Q: What does r2SCAN+U+rVV10 give for CoMn2O6 (cobalt manganese oxide) (P-31m)?
A: The magnetic moment is 0.8 μB per atom.